## Na2Be4(B2O5)(BO3)2 (space group P1)
r2SCAN meta-GGA results
E$_{coh}$: 6.17 eV per atom

## L12 LaPd$_{3}$
PBE+D3 results
formation energy from the elements: -0.8 eV per atom